When Cr1 Cu1 F6 (R-3) is calculated with derived from harmonic phonons (r²SCAN+U, with PBE+U's Born charges), the harmonic volumetric heat capacity at 298 K (r2SCAN+U) is 3.04 MJ/(m³·K).